ReW₃ [No. 10], +1% (001) biaxial strain; WC; DOS near EF (about ±0.2 eV): 0.724 states/eV per atom; ⟨vF⟩: 6.052 10⁵ m/s
Pt₄GeSi₃ [No. 6]; MS2 (remark: doubtful: it includes the strain energy of another functional's geometry); heat of formation: -0.54 eV per atom